First-principles data

When the monoclinic TlAgCdTe₃(010) surface in Cm, no. 8 is calculated with r2SCAN+rVV10, the surface energy is 0.3 J/m².